Computed values

bare W(110) surface, bis(ethylbenzene)molybdenum adsorbed on a full inhibitor layer of butanal (bound by butanal → C4H7O* + ½ H2; 4.0 per nm²), less one molecule per cell,, cell footprint 1.48 nm², gas pressure set to 10 Pa; transition-state theory on optB88-vdW//r2SCAN+rVV10 (remark: not checked against measurements; with estimated vibrations); log10(θ) at adsorption-desorption equilibrium for the intact molecule, 250 °C, reactions ignored -3.4
amorphous SiO2 with 4.1 OH per nm², HfCl4 adsorbed on a full inhibitor layer of acetic acid (bound by AcOH + OH* → C2H3O2* + H2O; 3.4 per nm²), 1.45 nm² cell, gas at 10 Pa; transition-state theory on rev-vdW-DF2//r2SCAN+rVV10 (remark: not checked against measurements; one patch of a glass that a learned potential made; the slab has a lower form; with estimated vibrations); log10(θ) at adsorption-desorption equilibrium for the intact molecule, 250 °C, reactions ignored -2.9
a-Si3N4 surface bearing 4.3 NH2 groups and 4.3 NH groups per nm², pyrrole adsorbed, cell footprint 1.16 nm², gas pressure set to 10 Pa; transition-state theory on optB88-vdW//r2SCAN+rVV10 (remark: not checked against measurements; one patch of a glass that a learned potential made; the slab has a lower form); log10(θ) at adsorption-desorption equilibrium for the intact molecule, 250 °C, reactions ignored -4.9
bare Ru(0001) surface, butanethiol adsorbed, cell footprint 1.01 nm², gas pressure set to 10 Pa; transition-state theory on r2SCAN+rVV10; log10(θ) at adsorption-desorption equilibrium for the intact molecule, 250 °C, reactions ignored 0.0